Computed values

TlFeF6 (R-3) by the RPA on the spins' coupling (on r2SCAN+U's orbitals) (remark: too small to rank the orders) → FM stabilisation energy in the random-phase approximation (RPA) -5 meV per magnetic atom
MnP$_{2}$O$_{7}$ (P6$_{3}$/m, hexagonal) by the RPA on the spins' coupling (on r2SCAN+U's orbitals) (remark: too small to rank the orders) → FM stabilisation energy in the random-phase approximation (RPA) 1 meV per magnetic atom